Simulation summary

Cl/Si(001)-(2×1), Cl-covered everywhere but the reaction site, reaction GaCl3(g) → GaCl2* + Cl* (dissociative adsorption) at the two atoms of one dimer (bare Si and bare Si), 2.36 nm² cell; HSE06-D3(BJ)//r2SCAN+rVV10 with a ωB97M-V cluster correction (remark: r2SCAN+rVV10 missed its lab check on barriers; the saddle may be that of another motion); E_a (relative to the adsorbed state): 0.48 eV; transition-state energy relative to the separated reactants: -0.73 eV; reverse activation energy: 1.79 eV
α-cristobalite SiO2(101) with 4.9 single Si-OH groups per nm², reaction O-H* + SiMe3(NEt2) → O-SiMe3* + HNEt2 (first ligand exchange), 1.63 nm² cell; rev-vdW-DF2//r2SCAN+rVV10 (remark: r2SCAN+rVV10 missed its lab check on barriers; the saddle covers only part of the step); E_a (relative to the adsorbed state): 0.69 eV; transition-state energy relative to the separated reactants: -0.24 eV; reverse activation energy from the adsorbed products: 1.08 eV; overall activation energy, largest rise from any state to a later one, with desorption included: 0.69 eV
Si0.5Ge0.5(100)(2×1) with one H per dimer atom, etch step F2(g) → F (on a further Si) + F (on its neighbour Ge and the site's own Ge), with the surface's Ge-Ge (the named bond) parted (the first reaction of F2 near the Ge-Ge back bond of (*Ge)2(*SiH)GeH), 1.22 nm² cell; r2SCAN+rVV10 (remark: this method missed its lab check on barriers; another bond may react more easily; no saddle was found; one random arrangement of the alloy); transition-state energy relative to the initial state of the path: 0.00 eV
F/NH-terminated amorphous Si3N4 (4.3 F nm⁻², 4.3 NH nm⁻²), reaction HfCp(NMe2)3 → Hf(C5H5)(NMe2)2* + NMe2* (opening one of the surface's Si-N bonds; HfCp(NMe2)3 = (cyclopentadienyl)tris(dimethylamido)hafnium), 1.16 nm² cell; ωB97M-V//r2SCAN+rVV10 (remark: r2SCAN+rVV10 missed its lab check on barriers; a higher saddle may lie on the way; crowded by its periodic images; its edge-sharing tetrahedra may be unusually reactive; one patch of a glass that a learned potential made; the adsorbed molecule has a nearly broken bond; the saddle covers only part of the step; the slab has a lower form); activation energy E_a referenced to the adsorbed state: 0.38 eV
bare copper(111), reaction PhSH → SPh* + H* (by S-H scission; PhSH = benzenethiol), 0.88 nm² cell; r2SCAN+rVV10 (remark: this method missed its lab check on barriers); activation energy E_a referenced to the adsorbed state: 0.33 eV; transition-state energy relative to the separated reactants: -0.84 eV